Relaxed structures from a DFT study of SiMe2(NMe2)2 adsorbed on hydroxylated β-Ga2O3(010), with 5.8 terminal OH and 5.8 bridging OH per nm²

They can include metastable forms and reference structures, such as a clean host or a free molecule. Learned potentials proposed many of the starting structures, and made any amorphous part.

The free adsorbate (C6H18N2Si), relaxed in r2SCAN+rVV10:
27
C6H18N2Si
Si 0.025 0.263 0.517
C -0.045 -0.615 2.167
H 0.806 -0.384 2.812
H -0.948 -0.301 2.698
H -0.095 -1.7 2.052
C 0.171 2.104 0.821
H -0.623 2.495 1.463
H 0.161 2.674 -0.111
H 1.121 2.308 1.322
C -1.677 -1.314 -0.963
N -1.374 0.01 -0.46
C -2.528 0.882 -0.473
H -0.778 -1.931 -0.959
H -2.448 -1.822 -0.364
H -2.047 -1.262 -1.995
H -2.263 1.882 -0.132
H -3.343 0.509 0.167
H -2.931 0.972 -1.489
C 2.487 -1.066 0.217
N 1.348 -0.397 -0.369
C 1.596 0.032 -1.73
H 2.259 -1.412 1.224
H 3.372 -0.414 0.274
H 2.771 -1.942 -0.381
H 0.703 0.503 -2.144
H 1.851 -0.824 -2.368
H 2.428 0.749 -1.795
